Formula; Case; Method; Remark; Result
SiN glass (atomic ratio Si:N = 42.9:57.1); tungsten substitutional on silicon; DFT-HSE06; "this method failed its lab check in oxides; a learned potential made the glass"; "standard deviation over sites of the transition level above valence band (+2/+1) 0.50 eV; standard deviation over sites of the transition level above valence band (+1/0) 0.38 eV; standard deviation over sites of the transition level above valence band (0/-1) 0.35 eV; standard deviation over sites of the transition level above valence band (+1/-1) 0.28 eV"
O-Al-Si glass (25 at.% Al and 12.5 at.% Si, balance O); indium substitutional on aluminum; DFT-HSE06; "this method failed its lab check; a learned potential made the glass; HSE06 spreads holes too much in silica; the carrier often lies away from the defect"; standard deviation over sites of the transition level above valence band (+1/0) 0.35 eV
amorphous InGaZnO4; Sn on In's site; DFT-HSE06; "this method failed its lab check; a learned potential made the glass; only 3 of 6 sites gave a value"; standard deviation over sites of the transition level above valence band (0/-1) 0.42 eV
O-Zr glass (33.3 at.% Zr, balance O); scandium substitutional on zirconium; DFT-HSE06; "this method failed its lab check; a learned potential made the glass"; standard deviation over sites of the transition level above valence band (0/-1) 0.20 eV